Simulation summary

r2SCAN+U predicts that barium nickel oxide (BaNiO3) in R-3m has a K0 of 105 GPa.
r2SCAN+rVV10 predicts that MgCdZn2Te4 in I-42m has a K0 of 46 GPa.